the first intermediate in the aqueous oxidation of the Si-H bond of SiH(GeH3)(OH)-H (a cluster model of SiGe) by peracetic acid (3 further explicit waters, etchant at 1 mol/L, multistep oxidation; at this point: adduct) was studied in ωB97M-V/SMD//B3LYP-D4, where its WBI(Si–H_leaving) equals 0.90, its central Si atomic charge (IAO) equals 0.93 e and its net atomic charge of the leaving H from IAO population analysis equals -0.20 e. Within r2SCAN+rVV10, the reaction Pb(CH3)* + F* + Al(CH3)3(g) → Pb(CH3)2* + AlF(CH3)2(g) at a top Pb atom (originally bonded to 7 F) on β-PbF2(111) surface (A = 1.35 nm² per surface cell) (remark: not checked against measurements; may include a rearrangement of the surface) is found to have a ΔE of ligand uptake of 0.51 eV. Within ωB97M(2) with measured sublimation enthalpies, the reaction Ni(CH2CHCH2)Cp(g) + 4 N2H4(g) → Ni(s) + 8 HCN(g) + 9 H2(g) (remark: the same calculation in ωB97M-V missed its lab check) is found to have a heat of reaction at 298 K (ΔH) of 6.12 eV. The Si(Al)–Zr(Al) complex in wurtzite AlN [P6_3mc] (charge 0, spin 1, about C1 symmetry, nucleus: Zr with 5 N at 2.12 to 2.67 Å, part of the defect and with the most spin) was studied in PBEsol on HSE06 geometries (remark: hardly checked against measurements for such a metal; the orbital term is left out, and may be large; the isotropic part lacks core polarization), where its ⁹¹Zr anisotropic hyperfine coupling constant b (A∥ = a + 2b) equals -6.64 MHz. An N atom (bonded to 3 Si) of intact adsorbed trisilylamine on fluorinated monoclinic HfO2(-111), with 18.3 F per nm² (coverage 0.76 per nm²) was studied in PBEsol ΔSCF on r2SCAN+rVV10 geometries (remark: not checked against measurements; the surface is metastable, as it has a lower form; a bond of the surface opens), where its N 1s core-level shift with respect to N bound to 3 Si atoms in gaseous SiH3(NSi2H6) equals -0.21 eV. polar orthorhombic (Pca21) HfO2 with Ba on 6.25% of the cation sites and compensating vacancies on 3.12% of the O sites ((001) film, in-plane biaxial strain 0%, a single quasi-random Hf30Ba2O62 configuration, best (lowest) unconstrained path found for reversing P in 32 f.u.) was studied in r2SCAN+rVV10 (remark: not checked against measurements), where its polarization switching barrier equals 25.4 meV per formula unit. the elementary step CH2CHCH* + O* → CHCHCH* + OH* on Rh(100) was studied in rev-vdW-DF2 (remark: this method missed its lab check; a lower path, on which other bonds change too, may exist), where its E_act vs. separately adsorbed reactants equals 1.30 eV. the reaction MoH2Cp2* → MoH2(Cp)* + (Cp)* on Mo(321) precovered with 1.8 (Cp) per nm² (lateral cell area: 1.67 nm²) was studied in harmonic transition-state theory on optB88-vdW//rev-vdW-DF2 (remark: the same calculation in rev-vdW-DF2 missed its lab check on clean surfaces' barriers; an adsorbate's ring lies on the surface, and has nearly left its metal; an adsorbed state may be short-lived; it may split as it lands; the barrier may be far too high, as the path may not begin at the reactant's lowest pose; may be too fast, as any rise to the separated fragments isn't counted), where its log10 of the rate constant of the forward reaction in s⁻¹ at 200 °C equals 7.1, its log10 of the rate constant of the forward reaction in s⁻¹ at 300 °C equals 8.0 and its log10 of the rate constant of the forward reaction in s⁻¹ at 400 °C equals 8.7. Within ωB97M-V/SMD//B3LYP-D4 with 12 explicit outer waters and a learned potential's vibrations, the aqueous conversion of [Cd(C2H7O7P2)(H2O)4]⁺ (octahedral, singlet, ligand bound by 1 alcohol OH and 1 phosphoryl O, protonated at coordinated alcohol O and phosphoryl O ×3) to [Cd(C2H7O7P2)(H2O)6]⁺ (capped trigonal prismatic, singlet, ligand bound by 1 phosphoryl O, protonated at alcohol O and phosphoryl O ×3) (balanced by liquid water; ligand, in any protonation state: 1-hydroxyethane-1,1-diphosphonate) (remark: not checked against measurements; unsure by about 10 kJ/mol) is found to have a standard free energy change ΔG° at 25 °C of 27.0 kJ/mol. Within LAK on r2SCAN geometries, an O atom (bonded to 2 In and 2 Zn at 1.93 to 2.25 Å) in non-crystalline In–Ga–Zn oxide with [In]:[Ga]:[Zn] = 2:1:3 (pristine, quenched model 6) (remark: such values missed their lab check; a learned potential made the glass; the sign means little, as η is near 1) is found to have a ¹⁷O quadrupole coupling constant (C_Q) of -2.31 MHz. Within r2SCAN, an O atom (bonded to 4 Zn; 3.42 Å from the defect) at interstitial H (charge +1; as a hydroxyl; nearest metals Zn at 2.3 Å, Zn at 2.3 Å, Zn at 2.4 Å, Zn at 2.6 Å and Zn at 2.9 Å) in amorphous oxide of Ga and Zn in the atomic ratio 1:5 (remark: such values missed their lab check; a learned potential made the glass) is found to have a ¹⁷O quadrupole coupling constant (C_Q) of 1.93 MHz and a quadrupolar asymmetry parameter η_Q of 0.56. A surface O atom (bonded to 2 Ti, and to Al of the adsorbate; level with the adsorbate-free surface's top heavy atom; one of 2 alike) beside the adsorbed product of the step AlMe3 → AlMe2* + Me* on bare rutile-phase TiO2 (110) substrate (adsorbate coverage of 0.87 per nm²) was studied in PBEsol ΔSCF on r2SCAN+rVV10 geometries (remark: its lab check passed, but had no case like this; the product may have lower forms), where its BE(O 1s) relative to E_vac of the surface prior to adsorption (single-line experimental calibration) equals 535.92 eV and its O 1s relative binding energy (substrate line set to zero) equals -0.19 eV. A C atom (in C9H21O3Ti; bonded to H, O and 2 C; C-O 1.44 Å, C-C 1.51 to 1.52 Å; one of 2 alike) of the adsorbed product of the step O-H* + Ti(OiPr)4 → O-Ti(OiPr)3* + iPrOH on hydroxyl-terminated beta-Ga2O3 (010) surface carrying 5.8 OH/nm² at terminal sites and 5.8 OH/nm² at bridging sites (adsorbate coverage of 0.73 per nm²) was studied in r2SCAN ΔSCF on r2SCAN+rVV10 geometries (remark: not checked against measurements; the product may have lower forms), where its core-level C 1s binding-energy shift (relative to C bonded to H, O and 2 C in gaseous Ti(OiPr)4) equals -0.55 eV, its initial-state part of the C 1s shift (relative to C bonded to H, O and 2 C in gaseous Ti(OiPr)4) equals 0.43 eV and its final-state (screening) part of the C 1s shift (relative to C bonded to H, O and 2 C in gaseous Ti(OiPr)4) equals -0.98 eV. Pt(Ta) in orthorhombic Ta3N5 (occupying 8f with 6 N neighbours at an average 2.09 Å) was studied in HSE06 (remark: spin-orbit coupling matters here, and is left out; less sure for a partly filled d or f shell; a charge may not be stable), where its transition level (-3/-1) above E_v equals 2.11 eV and its transition level (-3/-1) below E_c equals 0.16 eV. a free-standing (100) film of 6 cation layers cut from polar orthorhombic (Pca21) ZrO2 (polar axis c, 1×2 cell, bare, doped with 1 Ta for Zr and 1 N for O per 51 Å² cell, dopants in the middle layers) was studied in r2SCAN+rVV10 (remark: not checked against measurements; the doped film is only metastable), where its mean doping-induced bond-vector change in cation layer 1 from the surface, averaged over both faces equals 0.03 Å, its mean doping-induced bond-vector change in cation layer 2 from the surface, averaged over both faces equals 0.07 Å and its mean doping-induced bond-vector change in cation layer 3 from the surface, averaged over both faces equals 0.10 Å. Within TASK on r2SCAN geometries, 2H-CdSe (P6₃mc) doped with I at 6.25% of the Se sites (1.1×10²¹ I per cm³) (neutral dopants in a periodic supercell, lattice constants fixed at the undoped r2SCAN+rVV10 values, without SOC) (remark: not checked against measurements) is found to have a Fermi energy E_F above the conduction-band minimum (CBM) of 1.336 eV.